[r2SCAN+rVV10 on rescaled rev-vdW-DF2 geometries] interstitial boron impurity just beneath the (111) face of aluminum, 2.0 B atoms/nm², lowest-energy site within 2.15 Å below the surface (remark: the same calculation in rev-vdW-DF2 missed its lab check on pure metals; reference state: a whole plane shifted sideways, so it may depend on the slab's size): energy relative to the adsorbed state B* = -0.37 eV